First-principles data

We ran ωB97X-D3(BJ) on the product complex for the gas-phase ligand-exchange reaction Pt(CH₂CHCH₂)₂ + SiCl(CH₃)₃ → Pt(CH₂CHCH₂)Cl + Si(CH₂CHCH₂)(CH₃)₃ (singlet) and found that its length of the Pt–C bond that is cleaved in the reaction is 2.18 angstrom, its Mayer bond index of the Pt-C bond that the reaction cleaves is 1.05, its length of the Si–Cl bond that is cleaved in the reaction is 4.28 angstrom, its Mayer bond index of the Si-Cl bond that the reaction cleaves is 0.00, its r(Pt–Cl) for the bond made in the reaction is 2.33 angstrom and its Pt-Cl Mayer bond order (bond formed by the reaction) is 0.77. We ran LAK on r2SCAN geometries on a Zn atom (bonded to 4 O; 2.80 Å from the defect) at interstitial H (charge -1; as a hydroxyl; nearest metals Zn at 2.6 Å, In at 2.7 Å, Ga at 2.8 Å, Zn at 2.8 Å and In at 2.8 Å) in non-crystalline In–Ga–Zn oxide with [In]:[Ga]:[Zn] = 5:1:6 (remark: such values missed their lab check; a learned potential made the glass; it may ionize in a larger cell; metals trap two of the electrons, and in HSE06 such forms are almost never as stable as charge +1) and found that its ⁶⁷Zn NMR quadrupolar coupling parameter C_Q is 45.7 MHz. We ran r2SCAN+rVV10 on a gain peak (mostly the antisymmetric C-H stretch of CH3 bonded to Al) in the infrared difference spectrum (after less before, reacting groups only, field normal to the surface, 20 cm-1 line width) of the step O-SiMe3* + AlMe2(OiPr) → O-AlMe(OiPr)* + SiMe4 (earlier: SiMe3(NMe2) binds at O-H and loses NMe2 as HNMe2) on α-cristobalite SiO₂(101) slab bearing 4.9 single silanols (≡Si-OH) per square nanometer of surface (1.6 nm² cell) (remark: not checked against measurements; the product may have lower forms) and found that its IR intensity gain per cell, expressed as a single line of equal peak height is 6.8 km/mol. We ran transition-state theory on PBEsol with r2SCAN+rVV10's prefactor on a gallium adatom on platinum (111) (remark: the same calculation in r2SCAN+rVV10 missed its lab check on barriers; only a scale, as the barrier is under 3 kT) and found that its single-path hopping rate in the most favorable direction at 400 °C is 1.4e+11 s⁻¹. When the complex formed by a B-on-Si substitution and an Al-on-Si substitution in 4H-SiC [P6₃mc] (4H polytype, charge -1, spin 1/2, on the hexagonal site of Si and the quasi-cubic site of Si, about Cs symmetry, nucleus: C with 1 B at 1.60 Å, 2 Si at 1.86 to 1.87 Å and 1 Al at 2.02 Å, 3.19 Å from the atom with the most spin) is calculated with HSE, the ¹³C hyperfine tensor eigenvalue with the smallest absolute value is 8.34 MHz, the intermediate-magnitude principal value of the ¹³C hyperfine tensor is 9.13 MHz, the principal ¹³C hyperfine coupling constant of largest magnitude is 26.4 MHz and the core spin-polarisation contribution to the ¹³C Fermi contact term is -6.49 MHz. When the complex formed by the H interstitial and an In-on-Hf substitution in monoclinic HfO₂ [P2₁/c] (net spin 1 μB at charge -1 and 0 μB at charge -2, in a metastable form at charge -1) is calculated with HSE (remark: one charge is never the lowest (negative U); the pair isn't bound at some charges; the host also self-traps holes; such values missed their lab check), the 0 K emission peak width (FWHM) for capture of a VBM hole by the -2 charge state is 0.55 eV. When the Ag_Mo defect 5.2 Å below the Mo(111) surface is calculated with rev-vdW-DF2, the z(Ag) − z(top atoms of clean surface) is -5.12 angstrom, the off-center displacement of Ag is 0.07 angstrom, the nearest-neighbor Ag–Mo distance is 2.71 angstrom, the Bader charge on Ag is -0.61 e and the largest shift in a host atom's position is 0.09 angstrom. When the reaction SiHCl3* → SiCl3* + H* on Si-terminated tetragonal MoSi2(112) precovered with 14.5 F per nm² (1.24 nm² cell) is calculated with harmonic transition-state theory on RPBE//rev-vdW-DF2 (remark: the surface itself rearranges; the layer has a lower arrangement that the search missed; the layer rearranges into a higher form than its reference, and a lower one may exist; may include a further rebuilding of the surface; may be too fast, as any rise to the separated fragments isn't counted; the reactant is unbound in this method, so this means little), the log₁₀ of the forward rate constant kf (s⁻¹) at 200 °C is -11.4, the log₁₀ of the forward rate constant kf (s⁻¹) at 300 °C is -7.3 and the log₁₀ of the forward rate constant kf (s⁻¹) at 400 °C is -4.4. We ran HSE on vacant O site near the junction of SiO₂ with the (001) surface of Si (3.1 Å into the amorphous SiO2 from interface 2, at a site bonded to 2 Si) (remark: one site in one model; the carrier is trapped on other atoms nearby; its rebonding leaves an atom further out short of a bond; the defect moves or rebonds away from this site; this method missed its lab check) and found that its isotropic part of the 29Si hyperfine tensor at the atom with the largest spin, charge state +1 is -251.4 MHz. We ran r2SCAN-D4//ωB97X-D3(BJ) on the reactant complex of the gas-phase oxidative addition MoCl4 + SiHCl3 → MoH(SiCl3)Cl4 (triplet) (remark: not checked against measurements) and found that its enthalpy relative to the separated reactants at 298 K is -7.3 kJ/mol. We ran r²SCAN on polar Pca2₁ HfO₂ with cation-site Al and anion-site H fractions of 3.12% and 1.56% respectively (stress-free, one quasi-random Hf31AlO63H cell, uniform polarization reversal with oxygen crossing the cation planes, through Pbcm) (remark: not checked against measurements) and found that its energy barrier for polarization reversal is 176.1 meV per formula unit, its end-point energy difference of the switching path (final minus initial) at fixed dopant arrangement is 16.6 meV per formula unit and its switched charge density along c divided by two (Ps) is 72.2 μC/cm2. When Hf(HCl)(NH)* formation from Hf(NH₂)Cl* on Hf/N-terminated HfN(100) is calculated with RPBE//rev-vdW-DF2 (remark: this method puts whole depositions too far uphill), the reaction energy with each species adsorbed separately is 3.26 eV. We ran ωB97X-D3(BJ) on the transition state of the gas-phase ligand exchange Ru(CH3)Cp(CO)2 + AlCl3 → Ru(CH3)Cl(CO)2 + AlCpCl2 (singlet path, step 1 of 2) and found that its r(Al–C) for the bond made in the reaction is 2.12 angstrom and its Al-C Mayer bond order (bond formed by the reaction) is 0.58. We ran PBEsol on r2SCAN geometries on vacancy-mediated Y diffusion in NbN [P6̄m2] (on Nb's site, paired with a vacancy of Nb) (remark: not checked against measurements) and found that its binding energy of the solute–vacancy pair (positive values mean binding) is 0.73 eV. We ran HISS on a Ta-on-Zr substitution in m-ZrO₂ (net spin 0 μB at charge +1 and 1 μB at charge 0) (remark: this method missed its lab check) and found that its transition level ε(0/+1) measured from the VBM is 5.12 eV and its transition level ε(0/+1) measured down from the CBM is 1.02 eV. When a W-on-Al substitution in ordered In₀.₂₅Al₀.₇₅As [P4̄3m] (an ordered alloy, with the pure elements as reservoirs) is calculated with rev-vdW-DF2 with HSE06 band edges (remark: not checked against measurements), the defect formation energy E^f for a mid-gap Fermi level is 4.10 eV and the preferred defect charge q with the electron chemical potential at mid-gap is 1 e.